HSE06 ΔSCF on r2SCAN geometries run on amorphous oxide with a metal composition of In:Ga:Zn = 10:1:1, Ga atom (with a share of the trapped electrons; neighbours O at 1.89, 1.89 and 1.95 Å; nearest metal In at 2.88 Å; 1.5 Å from the defect) at an O vacancy (charge 0; the missing O was bonded to 3 In and 1 Ga; nearest metals Ga at 1.5 Å, In at 2.2 Å, In at 2.2 Å, In at 2.8 Å and In at 3.6 Å) (remark: not checked against measurements; a learned potential made the glass; the structure isn't a minimum in HSE06; includes a lasting rearrangement of the glass) finished: core-level Ga 2p binding-energy shift (relative to its element's mean in the defect-free film) = -0.51 eV
RPBE on r2SCAN geometries run on ZrN in Fm-3m, Sc migration by the vacancy mechanism, on Zr's site, paired with a vacancy of Zr (remark: not checked against measurements) finished: solute-vacancy binding energy (positive if they attract) = 0.01 eV
rev-vdW-DF2 run on reaction Ru(cod)(CO)3* + O* → Ru(cyclo[CCH2CH2CHCHCH2CH2CH])(CO)3* + OH* on Ru(0001) precovered with 7.5 O per nm², 1.59 nm² cell, cod: 1,5-cyclooctadiene finished: C-H distance in the transition state (breaking bond) = 1.35 Å, H-O distance in the transition state (forming bond) = 1.20 Å, magnitude of the transition state's imaginary frequency (rigid slab) = 1203 cm-1, net Bader charge on the adsorbate in the transition state = -1.13 e, zero-point correction to the forward barrier = -0.16 eV
PBEsol run on Al8Mo3 in C2/m, off-center Cl on Al's site, the 4i Al site whose nearest neighbor is Al at 2.65 Å, cell with β = 101° (remark: not checked against measurements) finished: formation energy relative to that of Cl's most stable site (extreme Al-rich limit, where a native defect costs no energy) = 2.89 eV, formation energy relative to that of Cl's most stable site (extreme Mo-rich limit, where a native defect costs no energy) = 0.58 eV, formation energy relative to that of Cl's most stable site (chemical potentials midway between their two extremes) = 1.21 eV